Q: What does PBEsol on HSE06 geometries give for La on Hf's site in monoclinic HfO2 [P21/c] (charge +1, spin 1, about C1 symmetry, nucleus: Hf with 7 O at 2.02 to 2.45 Å, 2.05 Å from the atom with the most spin) (remark: a lower, rearranged state exists; the isotropic part lacks core polarization)?
A: The ¹⁷⁷Hf isotropic hyperfine parameter a_iso is -7.34 MHz and the axial hyperfine constant b of hafnium-177 with A∥ = a + 2b is -0.35 MHz.